First-principles data

compound  space group  theory  log moment slope with log volume  hydrostatic bulk modulus [GPa]
CoNi3  Cmmm  r²SCAN  0.56  218